crystal  symmetry  case  method  remark  result
4H-SiC  P6$_{3}$mc  -2.4% [0001] uniaxial strain, lateral dimensions fixed  Tersoff (force field)  -  energy relative to the unstrained cell 10.45 meV/atom; uniaxial stress, positive in tension -13.68 GPa
trigonal LuAgZnP$_{2}$  P3m1  -1% axial strain in the [0001] direction  SevenNet-0+D3(BJ) (machine-learned potential)  -  energy relative to the unstrained cell 0.521 meV/atom; uniaxial stress, positive in tension -0.901 GPa
L10 NiFe  -  +1.6% axial strain in the [001] direction  SevenNet-0 (machine-learned potential)  -  energy relative to the unstrained cell 1.295 meV/atom; uniaxial stress, positive in tension 2.220 GPa
corundum-type Ti$_{2}$O$_{3}$  -  (0001) in-plane biaxial strain of +3%  PET-OMat-S (machine-learned potential)  -  energy relative to the unstrained cell 13.63 meV/atom; mean in-plane stress, positive in tension 6.829 GPa
hexagonal-diamond Ge  P63/mmc  -2.25% uniaxial strain along [11-20]  GGA-PBE  -  energy relative to the unstrained cell 4.757 meV/atom; uniaxial stress, positive in tension -2.850 GPa
orthorhombic ordered Si$_{0.25}$Ge$_{0.75}$O$_{2}$  Immm  (001)-plane biaxial strain: +3%, cell clamped out of plane  MACE-MPA-0 (machine-learned potential)  -  energy relative to the unstrained cell 32.17 meV/atom; mean in-plane stress, positive in tension 17.25 GPa
monoclinic CoNiSi$_{4}$  C2/m  -3.6% axial strain in the [100] direction  PET-OMat-S (machine-learned potential)  -  energy relative to the unstrained cell 9.195 meV/atom; uniaxial stress, positive in tension -6.636 GPa
ordered Sn0.5Ge0.5Se0.25S0.25Te0.5  #6  +3% biaxial strain in the (001) plane, other dimensions held  rev-vdW-DF2  doubtful  energy relative to the unstrained cell 10.13 meV/atom
hexagonal ScN  P6$_{3}$/mmc  (0001) in-plane biaxial strain of -1.5%  DFT-LDA  -  energy relative to the unstrained cell 7.343 meV/atom; mean in-plane stress, positive in tension -6.352 GPa
orthorhombic MnFe$_{2}$Ni$_{9}$  Cmmm  (100) in-plane biaxial strain of +3%  MEAM (force field)  -  energy relative to the unstrained cell 19.76 meV/atom; mean in-plane stress, positive in tension 9.040 GPa
half-Heusler YPdBi  F$\bar{4}$3m  +3% axial strain in the [110] direction  BLYP  -  energy relative to the unstrained cell 5.683 meV/atom; uniaxial stress, positive in tension 2.390 GPa
monoclinic TiSi$_{2}$O$_{6}$  C2  -1% axial strain in the [010] direction  rigid-ion Morse (force field)  -  energy relative to the unstrained cell 0.266 meV/atom; uniaxial stress, positive in tension -0.587 GPa
PdAuBi8  C222  -0.75% uniaxial strain along [010]  PET-OMat-S (machine-learned potential)  -  energy relative to the unstrained cell 0.233 meV/atom; uniaxial stress, positive in tension -0.356 GPa
tetragonal ordered W$_{0.75}$Mo$_{0.25}$O$_{3}$  I4mm  -0.8% axial strain in the [110] direction  PET-OMAD-S (machine-learned potential)  -  energy relative to the unstrained cell 0.585 meV/atom; uniaxial stress, positive in tension -1.600 GPa
trigonal RhPt$_{2}$  P$\bar{3}$m1  (0001) in-plane biaxial strain of +1.5%  CHGNet 0.3.0 (machine-learned potential)  -  energy relative to the unstrained cell 4.814 meV/atom; mean in-plane stress, positive in tension 3.107 GPa
hexagonal ordered W$_{0.5}$Mo$_{0.5}$S$_{2}$  P$\bar{6}$m2  (0001)-plane biaxial strain: +2%, cell clamped out of plane  DFT-LDA  -  energy relative to the unstrained cell 12.14 meV/atom; mean in-plane stress, positive in tension 5.798 GPa
Mn3Fe2RuAs3  Amm2  +0.8% uniaxial strain along [100]  PET-OMat-S (machine-learned potential)  -  energy relative to the unstrained cell 0.276 meV/atom; uniaxial stress, positive in tension 0.868 GPa
SnGe  Imm2  -1% biaxial strain in the (010) plane  GFN1-xTB (tight binding)  -  energy relative to the unstrained cell 1.062 meV/atom; mean in-plane stress, positive in tension -0.631 GPa
BaSrRuO4  I4mm  +2% biaxial strain in the (001) plane, other dimensions held  PET-MAD-S 1.6 (machine-learned potential)  -  energy relative to the unstrained cell 11.31 meV/atom; mean in-plane stress, positive in tension 5.982 GPa
cubic CsPbBr$_{3}$  -  -2.4% [111] uniaxial strain, lateral dimensions fixed  PBE+D3(BJ)  -  energy relative to the unstrained cell 2.122 meV/atom; uniaxial stress, positive in tension -0.685 GPa
rocksalt TiN  -  (001) in-plane biaxial strain of +2%  PET-MAD-S 1.6 (machine-learned potential)  -  energy relative to the unstrained cell 13.48 meV/atom; mean in-plane stress, positive in tension 10.77 GPa
orthorhombic Si$_{2}$GeO$_{6}$  C222  (100)-plane biaxial strain: +2%, cell clamped out of plane  SevenNet-0 (machine-learned potential)  -  energy relative to the unstrained cell 9.227 meV/atom; mean in-plane stress, positive in tension 4.824 GPa
WMoSe3Te  P3m1  -0.75% uniaxial strain along [1-100]  DFT-LDA  -  energy relative to the unstrained cell 0.736 meV/atom; uniaxial stress, positive in tension -1.383 GPa
Si  Ia-3  +1% biaxial strain in the (001) plane  SCC-DFTB (tight binding)  -  energy relative to the unstrained cell 2.522 meV/atom; mean in-plane stress, positive in tension 2.142 GPa